Computed values

| Compound | Symmetry | Functional | E_f [eV atom⁻¹] |
|---|---|---|---|
| Cd2AlGa3S8 | C2 | SevenNet-0 (machine-learned potential) | -0.76 |
| orthorhombic HfGeO4 | #31 | PBEsol | -2.55 |